{"formula": "LaB2C", "sg": "R-3m", "case": "Sc substituting for La (3-fold site), 1 in 6", "xc": "r2SCAN+D3(BJ)-ATM+SOC", "remark": "doubtful: it includes the strain energy of another functional's geometry", "energy of substitution [eV]": 0.21}
{"formula": "Ti2Ni", "sg": "Fd-3m", "case": "Ga substituting for Ni, 1 in 8", "xc": "r2SCAN+rVV10", "energy of substitution [eV]": -0.15}
{"formula": "Co5Ir (0 1 0) surface", "sg": "Cm", "case": "5.1 Å slab", "xc": "r²SCAN", "magnetic moment [μ_B/atom]": 1.74}
{"formula": "Sc2Te3 (0 1 0) surface", "sg": "P2_1/m", "case": "10.1 Å slab", "xc": "revTPSS", "ionization energy [eV]": 5.30}